Task: estimate the r2SCAN+rVV10 result for CdAg2SiS3Se (010) in Cm (3.9 Å slab).
Answer: electron affinity 3.5 eV

Task: estimate the r2SCAN result for Al2CaO4 (010) in P21/m (3.8 Å slab).
Answer: electron affinity 1.2 eV

Task: estimate the PBEsol+D3(BJ) result for antifluorite Li2O (110) (8.1 Å slab).
Answer: electron affinity 1.4 eV

Task: estimate the mTASK result for a sheet of YHBrI in P63mc (1 layer) (remark: doubtful).
Answer: electron affinity 1.6 eV

Task: estimate the r2SCAN result for InKO2 (11-20) in P63/mmc (8.3 Å slab).
Answer: electron affinity 2.1 eV

Q: What does HSE06 give for P at the Se position (next to 1 Rh and 2 Sb) in a sheet of RhSbSe4 (site fraction 1/24)?
A: The electron affinity is 5.4 eV.

Q: What does r2SCAN give for NbGaO4 (010) in Pnc2 (4.7 Å slab)?
A: The electron affinity is 5.0 eV.

Task: estimate the r2SCAN result for NaRbO (100) in P4/nmm (8.1 Å slab).
Answer: electron affinity 1.0 eV

Q: What does HISS give for Bi3NaO4Br2 (110) in Amm2 (5.9 Å slab)?
A: The electron affinity is 2.3 eV.

Q: What does PBEsol give for Ge5Si (010) in P21/m (hydrogen-terminated film, 4.0 Å thick)?
A: The electron affinity is 3.0 eV.

Task: estimate the optB88-vdW result for AlGaNSb (010) in Cc (3.7 Å slab).
Answer: electron affinity 3.7 eV

Task: estimate the PBEsol result for AlGaSrS4 (100) in P4/nbm (11.0 Å slab).
Answer: electron affinity 3.7 eV

Q: What does HSE06 give for CoLaN3 (010) in C2/m (8.0 Å slab)?
A: The electron affinity is 2.0 eV.

Task: estimate the HSE06 result for Na2KP (110) in Fm-3m (12.7 Å slab).
Answer: electron affinity 2.3 eV

Task: estimate the WC result for a sheet of ZrSe2I2.
Answer: electron affinity 4.5 eV

Task: estimate the r2SCAN result for CaRbCl3 (100) in I4/mcm (3.7 Å slab).
Answer: electron affinity 1.8 eV

Q: What does r2SCAN give for LuNaO2 (11-20) in R-3m (9.9 Å slab)?
A: The electron affinity is 1.5 eV.

Task: estimate the HSE12s+SOC result for the (010) surface of ZnBi2O4 in C2/m (3.4 Å film).
Answer: electron affinity 3.4 eV

Q: What does rSCAN give for Pb6Se5Te (10-10) in P-3m1 (11.3 Å slab)?
A: The electron affinity is 4.1 eV.

Task: estimate the BLYP result for a neutral O vacancy (site 1 of 3) in a sheet of As2O3 (20-atom supercell).
Answer: electron affinity 2.2 eV

Task: estimate the PBEsol result for K6O2Se (11-20) in P-31m (13.8 Å slab).
Answer: electron affinity 1.2 eV

Task: estimate the PBEsol result for the (100) surface of Hg2SeTe in Pmn21 (6.7 Å film).
Answer: electron affinity 4.4 eV

Task: estimate the r2SCAN+D3(BJ) result for an isolated sheet of GeSSe in Pmm2 (1L) (remark: doubtful).
Answer: electron affinity 3.9 eV

Task: estimate the HISS+SOC result for CaBaAs2 (11-20) in P-6m2 (7.1 Å slab) (remark: doubtful: the cells may differ in a second way, such as a distortion that only some of them made, so their differences needn't come from the stated change).
Answer: electron affinity 2.8 eV